Computed values

| crystal | system | method | remark | trap energy ET − EV for the +2/+1 transition, with respect to the ZnO valence band [eV] | trap energy ET − EV for the +2/0 transition, with respect to the ZnO valence band [eV] |
|---|---|---|---|---|---|
| O monovacancy near the interface of ZnO(11-20) capped with amorphous Al2O3 | layer: amorphous Al2O3, distance from interface 1: 1.7 Å, bonded atoms: 3 Al | HISS | one site in one model; one charge is only metastable; a nearby site is lower; a lower state of another sort isn't counted; a lower structure may be missing; the same calculation in HSE06 missed its lab check | 4.14 | 3.86 |